YCo4Si [P-6m2]
functional: r²SCAN
site moments (Y): -0.24 μB

TlCr(SO₄)₂ [#147]
functional: r2SCAN+U
site moments (Cr): 2.45 μB